Q: What does MACE-MPA-0 (machine-learned potential) give for Ta3Ru4Al in P4/mmm?
A: The lowest ω_opt(Γ) (< 0 if imaginary) is 58.52 cm-1.

Q: What does GGA-PBEsol give for a neutral Ca-on-Ba antisite in BaCaAu2 in Fm-3m (32-atom cell, from the pure elements)?
A: The E_f is -0.33 eV.